DFT results

r2SCAN+rVV10 run on Mo/o-Hf0.5Zr0.5O2/Mo stack in short circuit ((001)-oriented Pca2_1 film, (110)-oriented metal), 8 cation planes thick, ordered alloy, bcc Mo strained to fit the film, abrupt single-domain model, polarization counted from cubic fluorite, with 1/2 O added and 1/2 H added for each outermost cation at its top interface (remark: not checked against measurements; such voltages were far off in lab checks, mostly with the wrong sign) finished: internal bias voltage at zero displacement field (top minus bottom electron barrier height) = 0.10 V